First-principles data

gaseous ReO3Cl, name: chlorotrioxorhenium by binary-encounter-Bethe (BEB) theory on G0W0 levels//ωB97X-D3(BJ) (remark: not checked against measurements) → ⟨σ$_{ion}$ v⟩ for Maxwellian electrons at kT_e = 2 eV 9.4e-17 m³/s, ⟨σ$_{ion}$ v⟩ for Maxwellian electrons at kT_e = 3 eV 1.2e-15 m³/s, ⟨σ$_{ion}$ v⟩ for Maxwellian electrons at kT_e = 5 eV 1e-14 m³/s, ⟨σ$_{ion}$ v⟩ for Maxwellian electrons at kT_e = 10 eV 6.5e-14 m³/s
gaseous S(NMe2)2, name: bis(dimethylamido)sulfur by binary-encounter-Bethe (BEB) theory on G0W0 levels//ωB97X-D3(BJ) (remark: not checked against measurements) → ⟨σ$_{ion}$ v⟩ for Maxwellian electrons at kT_e = 2 eV 8e-16 m³/s, ⟨σ$_{ion}$ v⟩ for Maxwellian electrons at kT_e = 3 eV 5.4e-15 m³/s, ⟨σ$_{ion}$ v⟩ for Maxwellian electrons at kT_e = 5 eV 3.1e-14 m³/s, ⟨σ$_{ion}$ v⟩ for Maxwellian electrons at kT_e = 10 eV 1.5e-13 m³/s
gaseous SnHEt3, name: triethylhydridotin by binary-encounter-Bethe (BEB) theory on G0W0 levels//ωB97X-D3(BJ) (remark: not checked against measurements) → ⟨σ$_{ion}$ v⟩ for Maxwellian electrons at kT_e = 2 eV 6.2e-16 m³/s, ⟨σ$_{ion}$ v⟩ for Maxwellian electrons at kT_e = 3 eV 5.1e-15 m³/s, ⟨σ$_{ion}$ v⟩ for Maxwellian electrons at kT_e = 5 eV 3.3e-14 m³/s, ⟨σ$_{ion}$ v⟩ for Maxwellian electrons at kT_e = 10 eV 1.7e-13 m³/s
gaseous GeF(OH)3, name: fluorotrihydroxygermane by binary-encounter-Bethe (BEB) theory on G0W0 levels//ωB97X-D3(BJ) (remark: not checked against measurements) → ⟨σ$_{ion}$ v⟩ for Maxwellian electrons at kT_e = 2 eV 5.9e-17 m³/s, ⟨σ$_{ion}$ v⟩ for Maxwellian electrons at kT_e = 3 eV 7.8e-16 m³/s, ⟨σ$_{ion}$ v⟩ for Maxwellian electrons at kT_e = 5 eV 7.2e-15 m³/s, ⟨σ$_{ion}$ v⟩ for Maxwellian electrons at kT_e = 10 eV 4.9e-14 m³/s